First-principles data

PBEsol against the same structure relaxed again run on La-Zn-Ga compound LaZnGa (P6_3/mmc), compare: structure finished: ΔE (PBEsol) with respect to the trial's reported lower-lying structure = 24 meV/atom